Computed values

Compound	Space group	System	experiment	Theory	Calculated band gap [eV]
TaN	No. 109	+2.4% biaxial strain in the (001) plane	unstrained TaN (ε, hexagonal B35): band gap 0 eV (a metal, no gap)	evGW0@PBEsol	1.0
Na2AgF3	No. 71	-	-	DD-r2SCANH	6.1
NaTl2TaO4	No. 8	-	-	N12	3.1
CsHO	No. 36	-3% biaxial strain in the (001) plane	-	HSE06	5.4
Ba4BiAsO8	Cmmm	-1.5% uniaxial strain along [100]	-	r2SCAN	2.1
ordered Mg0.5Zn0.5S	No. 26	-	-	GW (G0W0 from r2SCAN)	4.5
RuIn2	No. 70	-	-	HSE06	0.0
AlAsO4	No. 65	-	-	HSE06	3.7